Simulation summary

GGA-PBE predicts that Cs2TeI6 in Fm-3m has a mean atomic volume of 45.3 Å^3/atom.